{"formula": "baddeleyite-type hafnium oxide", "case": "Cuᵢ-Ca_Hf complex, charge +2, spin 1/2, about C1 symmetry, nucleus: Hf with 7 O at 2.04 to 2.23 Å, 2.1 Å from the atom with the most spin", "xc": "HSE06", "remark": "the isotropic part lacks core polarization", "¹⁷⁷Hf Fermi contact hyperfine interaction [MHz]": -14.4, "axial part (A∥ − A_iso)/2 of the ¹⁷⁷Hf hyperfine tensor [MHz]": -0.60}